Computed values

Ti2Ag3 (space group C2/m)
functional: DFT-PBEsol
near-Fermi-level density of states (DOS, window half-width ≈ 0.2 eV): 0.966 states/eV per atom
degree of spin polarisation around EF: 22.07 %
shear modulus (VRH average): 41.21 GPa
Young's modulus (Voigt–Reuss–Hill average): 111.3 GPa
largest atomic spin magnetic moment: 0.859 μB
Poisson's ratio (Voigt–Reuss–Hill average): 0.350

Ru2IrSi3 (space group P4/mmm)
functional: TM
near-Fermi-level density of states (DOS, window half-width ≈ 0.2 eV): 0.495 states/eV per atom

CrN (space group P-6m2)
functional: r2SCAN+SOC
near-Fermi-level density of states (DOS, window half-width ≈ 0.2 eV): 0.691 states/eV per atom

SrMg2PtCd (space group I4mm)
functional: OFR2
near-Fermi-level density of states (DOS, window half-width ≈ 0.2 eV): 0.492 states/eV per atom